First-principles data

Q: What does r²SCAN ΔSCF give for an In atom (with a share of the trapped electrons; neighbours O at 2.12, 2.12, 2.16 and 2.50 Å; nearest metal Zn at 2.69 Å; 1.7 Å from the defect) at an O vacancy with one H 2.5 Å away (charge -1; as H on metal; the missing O was bonded to 2 In and 2 Zn; the metals nearest to the vacant site are In at 1.7 Å, Zn at 1.8 Å, In at 2.1 Å, Zn at 2.3 Å and Ga at 3.4 Å) in reduced-density amorphous InGaZnO₄ (ρ = 5.24 g cm⁻³) (remark: not checked against measurements; a learned potential made the glass; it may ionize in a larger cell; metals trap two of the electrons, and in HSE06 such forms are almost never as stable as charge +1; without the cell's charged background, about 0.2 eV higher per unit of positive charge)?
A: The In 3d core-level shift (CLS) from the mean In binding energy in the pristine film is -0.75 eV.

Task: estimate the HSE06 ΔSCF on r²SCAN geometries result for an In atom (neighbours O at 2.07, 2.13, 2.18 and 2.19 Å; H at 1.85 Å; nearest metal In at 3.15 Å; 1.85 Å from the defect) at an O vacancy holding two H (charge 0; as two H on metals; the missing O was bonded to 3 In; nearest metals In at 2.0 Å, In at 2.1 Å, In at 2.2 Å, In at 3.3 Å and Zn at 3.3 Å) in amorphous In-Zn-O with In:Zn = 5:1 (remark: not checked against measurements; a learned potential made the glass).
Answer: In 3d core-level shift (CLS) from the mean In binding energy in the pristine film 0.46 eV

Q: What does HSE06 ΔSCF on r²SCAN geometries give for an In atom (neighbours O at 2.02, 2.08, 2.16 and 2.18 Å; H at 1.85 Å; nearest metal In at 3.17 Å; 1.85 Å from the defect) at an O vacancy with one H 3.1 Å away (charge -1; as H on metal; the missing O was bonded to 3 In; the metals nearest to the vacant site are In at 1.5 Å, In at 2.1 Å, In at 2.4 Å, Zn at 2.4 Å and In at 3.6 Å) in amorphous In-Zn-O with In:Zn = 2:1 (remark: not checked against measurements; a learned potential made the glass; it may ionize in a larger cell; metals trap two of the electrons, and in HSE06 such forms are almost never as stable as charge +1; includes a lasting rearrangement of the glass; without the cell's charged background, about 0.2 eV higher per unit of positive charge)?
A: The In 3d core-level shift (CLS) from the mean In binding energy in the pristine film is -0.13 eV.

Q: What does LAK ΔSCF on r²SCAN geometries give for an In atom (with a share of the trapped electrons; neighbours O at 2.18, 2.24, 2.30 and 2.30 Å; nearest metal Zn at 3.05 Å; 1.75 Å from the defect) at an O vacancy (charge 0; the missing O was bonded to 2 In and 1 Zn; nearest metals In at 1.7 Å, In at 2.2 Å, Zn at 2.4 Å, In at 3.0 Å and In at 3.1 Å) in a-In–Ga–Zn–O with cation ratio In:Ga:Zn = 2:1:3 (remark: not checked against measurements; a learned potential made the glass)?
A: The In 3d core-level shift (CLS) from the mean In binding energy in the pristine film is -0.29 eV.